Calculated properties

HfSn3S7Se (space group R3m), neutral S vacancy (site 1 of 3), 24-atom cell by DFT-PBEsol => calculated gap between filled and empty levels 0.000 eV
TaNb2WS8 (space group Imm2, No. 44) by r2SCAN+D3(BJ) => density of states within about 0.4 eV of the Fermi level 0.527 states/eV per atom